DFT results

| compound | space group | system | theory | remark | result |
|---|---|---|---|---|---|
| zinc-blende gallium phosphide | F-43m | hydrogen interstitial defect (H_i), net charge +1 e | DFT-r2SCAN | such values missed their lab check, which had only other elements | defect-induced change in the 2p binding energy of one phosphorus atom 1.4 Å from the center of the defect (initial-state model, relative to the perfect crystal) 0.90 eV; defect-induced change in the 2p binding energy of one gallium atom 1.9 Å from the center of the defect (initial-state model, relative to the perfect crystal) 0.93 eV; initial-state Ga 2p core-level shift (CLS) in binding energy vs. pristine bulk, mean over 3 atoms 3.0 Å from the defect centre 0.31 eV; initial-state P 2p core-level shift (CLS) in binding energy vs. pristine bulk, mean over 3 atoms 3.1 Å from the defect centre 0.48 eV; initial-state P 2p core-level shift (CLS) in binding energy vs. pristine bulk, mean over 6 atoms 4.0 Å from the defect centre 0.30 eV; initial-state Ga 2p core-level shift (CLS) in binding energy vs. pristine bulk, mean over 3 atoms 4.1 Å from the defect centre 0.34 eV |
| zinc-blende InP | F-43m | Si on In's site, charge +1 | DFT-r2SCAN | such values missed their lab check, which had only other elements; one k-point can split like atoms by about 0.3 eV | initial-state P 2p core-level shift (CLS) in binding energy vs. pristine bulk, mean over 4 atoms 2.3 Å from the defect centre 0.66 eV; initial-state In 3d core-level shift (CLS) in binding energy vs. pristine bulk, mean over 11 atoms 4.1 Å from the defect centre 0.35 eV |